Simulation summary

Crystal	Method	Minimum atom–atom distance between film and substrate [angstrom]	Interface dipole (ID) [eV]
fcc Al(110) deposited on tetragonal CsN3(100)	r²SCAN+rVV10	2.05	2.29
cubic LaMg(110) deposited on rhombohedral InSe(0001), fit 2	r²SCAN+rVV10	2.46	-1.85